Simulation summary

Formula & Symmetry & System & Functional & Remark & Surface energy [J/m2] \\
\hline
orthorhombic GeRhTa & Pnma & (010) slab, 5.7 Å film & rev-vdW-DF2 & doubtful: it includes the strain energy of another functional's geometry & 2.62 \\